{"compound": "MgZn5", "space_group": "P-62m", "method": "GGA-PBEsol", "direction-averaged Drude plasma frequency [eV]": 7.529, "basal-plane Drude plasma energy ħω_p [eV]": 7.582, "ωp ∥ c [eV]": 7.424, "direction-averaged resistivity scaling figure of merit (ρ0λ) [10⁻¹⁶ Ω m²]": 9.931, "ρλ perpendicular to the c-axis [10⁻¹⁶ Ω m²]": 9.862, "ρλ figure of merit for c-axis transport [10⁻¹⁶ Ω m²]": 10.07}